According to rev-vdW-DF2, SF4 adsorbed on bare C54-TiSi2(001) (coverage 0.64 per nm², reacted: split into S (on Si and Ti), 3 × F (on Ti) and F (on Si and Ti), 4 S-F bonds opened) (remark: the thin slab distorts; the surface is metastable, as it has a lower form) has a d_min(F_ads-Ti_surf) of 1.80 Å.